First-principles data

## orthorhombic Mg-Zn compound MgZn (Pmmn, orthorhombic)
WC results
DOS within ~0.2 eV of EF: 0.308 states/eV per atom
average vF: 10.06 10⁵ m/s

## GaAlP2 (P3m1), (11-20) surface, 5.8 Å film
DFT-PBEsol results
mean distance to the closest neighbouring atom: 2.328 Å
height difference between the highest and lowest nuclei in the film: 4.217 Å
separation of the closest pair of atoms: 2.296 Å

## hexagonal zirconium tungsten carbide ZrWC₂ (P6̄m2, hexagonal), (112̄0) facet, t_film = 9.3 Å
PET-OMat-S (machine-learned potential) results
surface energy σ: 3.00 J/m²

## SiGe7 (P-43m)
GFN1-xTB (tight binding) results
Γ-point frequency of the computational cell's topmost phonon branch: 305.3 cm-1
enthalpy of mixing ΔH_mix with respect to pure Fd3̄m silicon and Fd3̄m germanium: -18.92 meV/atom

## B4 magnesium sulphide, (101̄0) facet, t_film = 7.0 Å
DFT-r2SCAN results
ionization potential (IP): 6.69 eV

## trigonal Pt-Zn-Sn compound PtZnSn₂ (P3̄m1, trigonal), (101̄0) facet, t_film = 11.4 Å
DFT-PBEsol results
DOS within ~0.2 eV of EF: 0.460 states/eV per atom

## cubic Fe-Co compound FeCo₃ (Pm3̄m, cubic), (111) facet, t_film = 8.0 Å
DFT (LDA) results
magnetization M: 1.90 μB/atom

## trigonal MoNbSSe₃ (P3m1, trigonal)
PBE+D3(BJ) results
lattice parameter along the a axis: 3.321 Å
cell parameter along the c axis: 12.43 Å